1. KAsHf₂O₆ (Amm2), 3 GPa: r²SCAN me* 1.22 mₑ
2. BaHgGe (P6₃/mmc): SevenNet-0 (machine-learned potential) elastic constant C44 11.48 GPa, νH 0.351, longitudinal sound velocity vl (polycrystalline) 2.615 km s⁻¹, vt (polycrystal) 1.254 km s⁻¹, elastic-constant Debye temperature TD 132.9 K